Computed values

amorphous InGaZnO<sub>4</sub> cooled from the melt at 270 K/ps, O atom (bonded to 2 In and 1 Ga; 3.56 Å from the defect) at interstitial H (charge -1; as a hydroxyl; nearest metals Zn at 2.6 Å, In at 2.6 Å, In at 2.7 Å, Ga at 3.0 Å and In at 3.4 Å) by HSE06 on r²SCAN geometries (remark: such values missed their lab check; a learned potential made the glass; metals trap two of the electrons, and in HSE06 such forms are almost never as stable as charge +1) → ¹⁷O C_Q 5.85 MHz